{"formula": "fcc Rh(111) after random deposition of 4.0 O atoms per nm² and a subsequent anneal", "case": "arithmetic mean, n = 2 samples, simulation cell 100 Å² in area", "xc": "r2SCAN", "remark": "not checked against measurements", "fraction of reflected electrons with conserved in-plane wavevector": 0.29, "interband share of electron reflection": 0.49}
{"formula": "loss of H₂O from gas-phase TaCl₅(OH₂)⁺ to form TaCl₅⁺", "xc": "ωB97M-V//ωB97X-D3(BJ)", "remark": "not checked against measurements", "energy of dissociation at 0 K [eV]": 1.22}
{"formula": "Mg_Al in the Mo(110)/a-Al₂O₃/Mo(110) stack with 6.2 excess O per nm²", "case": "interface 1, 2.5 Å from the electrode's outermost plane, site with 5 O neighbours, 8.9×10¹³ per cm²", "xc": "PBEsol", "remark": "one site in one model", "Bader electrons gained by the electrode from the defect": -0.34, "Bader partial charge of Mg [e]": 1.71}
{"formula": "clean TiN(100)", "case": "surface Ti atom (bonded to 5 N, and to Br of the adsorbate; level with the adsorbate-free surface's top heavy atom) beside reacted HBr (split into Br (on Ti) and H (on Ti)), adsorbate coverage of 0.86 per nm²", "xc": "r²SCAN on r²SCAN+rVV10 geometries", "remark": "other products may be lower", "Q_Bader of Ti (ground state) [e]": 1.90, "net Bader charge of the core-ionized titanium atom, core-hole charge included [e]": 1.52}
{"formula": "cross-layer V_Te–Mo_Te complex in freestanding single-layer 2H-MoTe₂", "xc": "r²SCAN+rVV10", "remark": "not checked against measurements", "binding energy of the complex for neutral pair from neutral constituents (energy cost of separating the pair) [eV]": 0.72}
{"formula": "gaseous In(NEt2)", "xc": "PBE0-D3(BJ)", "magnitude of the dipole moment [D]": 0.19, "E(HOMO) [eV]": -5.52, "calculated frontier orbital energy gap [eV]": 4.35, "zero-point vibrational energy (ZPVE) [kJ mol⁻¹]": 359.5, "entropy at 298 K and standard pressure [J/(mol K)]": 377, "harmonic IR peak position of the most intense band [cm⁻¹]": 2934}
{"formula": "Al", "sg": "Fm3̄m, no. 225", "case": "Al-site Cu at the (111) ISF", "xc": "r²SCAN (VASP)", "V_rel (far from the fault) [Å³]": -5.2}
{"formula": "β-phase Si₃N₄(101̄0) with surface group densities of 4.5 nm⁻² (NH₂) and 4.5 nm⁻² (NH)", "case": "reaction NH2* + H2S → SH* + NH3 (surface group's replacement), 1.32 nm² supercell", "xc": "ωB97M-V//r²SCAN+rVV10", "remark": "not checked against measurements", "ΔE_ads before reaction (negative if bound) [eV]": -0.38, "reaction energy from separated reactants to separated products [eV]": 0.26, "E(separated products, best site found) − E(separated reactants) [eV]": 0.19, "reaction energy from separated reactants to adsorbed products, before desorption [eV]": -0.11, "energy cost of desorbing the gaseous product from the surface [eV]": 0.37}